DFT results

crystal  space group  functional  conductivity effective mass of electrons [m_e]
Rb2CsBP2  C2/c, monoclinic  a thermal average over PBEsol's bands (fitted to HSE06's)  0.53
chalcopyrite-type LiPN2  -  a thermal average over PBEsol's bands (fitted to HSE06's)  0.44
HfSrN2  P4/nmm, tetragonal  a thermal average over PBEsol's bands (fitted to HSE06's)  0.32